First-principles data

At the r²SCAN level, MoSi (space group P2₁3) shows a CIE L* of 72, a color coordinate a* of -5, a CIE b* of -5 and a metric chroma C*_ab of 7. According to r²SCAN, Ga₃Mn₃V₂ (space group Immm) has a CIE L* of 78, a color coordinate a* of -1, a CIE b* of 0.00 and a metric chroma C*_ab of 1.